Simulation summary

crystal & symmetry & theory & lowest optical-branch frequency at the BZ center (negative for an imaginary mode) [cm-1] \\
\hline
ScAlCO & P6$_3$mc & MACE-MPA-0 (machine-learned potential) & 113.8 \\